Compound & Symmetry & Case & Theory & Distance from the Ca atom to its nearest neighbour, S (charge 0) [Å] & Displacement of the Ca atom from the lattice site (charge 0) [Å] \\
\hline
ordered GeSe$_{0.75}$S$_{0.25}$ & P-1 & Ca$_{\mathrm{Ge}}$, at the 2i position of the ordered alloy, a site surrounded by 1 S and 2 Se atoms at 2.53 Å on average & HSE06 & 2.83 & 0.48 \\